{"compound": "hexagonal manganese cobalt germanide (MnCoGe2)", "space_group": "No. 191", "system": "Pd on the Co site (PdCo), 1 in 9", "method": "DFT-PBEsol", "lattice parameter a [Å]": 4.993, "c lattice constant [Å]": 7.851, "average bond length at the dopant site (10 nearest neighbors) [Å]": 2.546, "relative variation of the volume per atom [%]": 1.626}